DFT results

With DFT (LDA), we obtain for a CaCuLaNi(110) slab (Amm2) (7.1 Å thick film) a density of states within about 0.2 eV of the Fermi level of 0.677 states/eV per atom.
Calculations on a C₄TaW₂Zr(010) slab (P2₁/m) (7.8 Å thick film) with optB88-vdW yield a density of states within about 0.2 eV of the Fermi level of 0.433 states/eV per atom.
With r²SCAN+D3(BJ), we obtain for Hf2PSe2 (R-3m) a density of states within about 0.2 eV of the Fermi level of 0.279 states/eV per atom.
Calculations on an AlTa(101) slab (I4₁/amd) (10.7 Å thick film) with optB86b-vdW yield a density of states within about 0.2 eV of the Fermi level of 0.678 states/eV per atom.
With hybrid DFT (HSE06), we obtain for NbPt6Ni2 (C2/m) a density of states within about 0.2 eV of the Fermi level of 0.628 states/eV per atom.
Calculations on Cu₄Ga₂ScZr (P-6m2) with hybrid DFT (HSE06) yield a density of states within about 0.2 eV of the Fermi level of 0.283 states/eV per atom.
With DFT (r2SCAN), we obtain for a Co₃Ni₄Pt₂(100) slab (C2/m) (11.4 Å thick film) a density of states within about 0.2 eV of the Fermi level of 0.913 states/eV per atom, a spin polarisation near the Fermi level of -69.30 % and a largest spin moment on one atom of 2.129 μB.
Calculations on Mn₂Se₄Ti (Cm) with DFT (LDA) yield a density of states within about 0.2 eV of the Fermi level of 0.618 states/eV per atom, a spin polarisation near the Fermi level of 1.68 % and a largest spin moment on one atom of 4.424 μB.
Calculations on Al₃Pd₇ (C2/m) with hybrid DFT (HSE06) yield a density of states within about 0.2 eV of the Fermi level of 0.231 states/eV per atom.
With DFT (r2SCAN), we obtain for a thin film exposing the (010) face of BaIn₅Rh₂ (ca. 8 Å thick, in the ordered crystal's own setting, outermost In sites occupied by Zn) a density of states within about 0.2 eV of the Fermi level of 0.576 states/eV per atom.
With HISS, we obtain for the (100) surface of Ni4ZnAl (C2/m) (15.3 Å film) a density of states within about 0.2 eV of the Fermi level of 0.401 states/eV per atom.
With hybrid DFT (HSE06), we obtain for the (001) surface of GdPd2Si (Pnma) (8.3 Å film) a density of states within about 0.2 eV of the Fermi level of 0.325 states/eV per atom, a spin polarisation near the Fermi level of 23.07 % and a largest spin moment on one atom of 7.173 μB.